## SiO2(101) (α-cristobalite, 4.9 single silanols/nm²), band of the antisymmetric O-H stretch of hydrogen-bonded OH2 bonded to La (one mode per cell) at the reacting site before the step La-O-H* + HfCl4 → La-O-HfCl3* + HCl (earlier: LaCp3 binds at O-H and loses Cp as CpH, then H2O replaces the grafted group's Cp with OH, releasing CpH (twice)), simulation cell of 1.6 nm²
DFT-PBEsol results
remark: not checked against measurements; other bonds also changed, which the equation doesn't show
IIR per cell (E ⊥ surface): 0.4 km/mol